{"compound": "NbRu", "space_group": "P4/mmm", "method": "DFT (LDA)", "density of states N(E) averaged over approximately EF ± 0.4 eV [states/eV per atom]": 1.134}
{"compound": "Ta1 V5", "space_group": "#164", "method": "SOGGA", "formation energy per atom [eV per atom]": 0.03}
{"compound": "ordered Hf₀.₅Ti₀.₅S₂", "space_group": "#164", "system": "3 + 3 superlattice", "method": "HSE06+D3", "electron band mass [mₑ]": 0.91}
{"compound": "F2 Np1 O2", "system": "nanosheet", "method": "BEEF-vdW", "largest local magnetic moment (spin contribution) [Bohr magnetons]": 1.108}
{"compound": "Al3 Ni1 Ru1", "space_group": "#65", "system": "1 + 1 superlattice", "method": "HSE03", "density of states N(E) averaged over approximately EF ± 0.4 eV [states/eV per atom]": 0.356}
{"compound": "Cd1 Nb2 Zr1", "space_group": "#131", "method": "SevenNet-l3i5 (machine-learned potential)", "arithmetic mean of the Voigt and Reuss shear moduli [GPa]": 33.97, "E_Hill [GPa]": 94.51, "elastic stiffness constant C11 [GPa]": 245.0, "elastic stiffness constant C12 [GPa]": 119.0, "elastic stiffness constant C13 [GPa]": 112.7, "elastic stiffness constant C33 [GPa]": 158.7}
{"compound": "As1 Gd2 O8 V1", "space_group": "#119", "system": "1 + 1 superlattice", "method": "DFT-r2SCAN", "electron band mass [mₑ]": 1.94}
{"compound": "Cr1 Ni4", "space_group": "#87", "method": "DFT-r2SCAN", "remark": "doubtful: a missing or small moment may come from starting with too little spin, or none", "formation energy per atom [eV per atom]": 0.10}
{"compound": "Ga1 Hg3 Sr4", "space_group": "#25", "method": "DFT (LDA)", "density of states N(E) averaged over approximately EF ± 0.4 eV [states/eV per atom]": 0.850}
{"compound": "PbFCl-type LaSeF", "method": "DFT-r2SCAN", "harmonic mean of the directional hole effective masses [mₑ]": 0.501}
{"compound": "Al1 Ni1 Pd1", "space_group": "#125", "system": "2 + 2 superlattice", "method": "DFT-PBEsol", "calculated bandgap [eV]": 0.00}
{"compound": "Ag2 As1 Ba1 Sb1", "space_group": "#107", "system": "1 + 1 superlattice", "method": "WC", "density of states N(E) averaged over approximately EF ± 0.4 eV [states/eV per atom]": 0.385}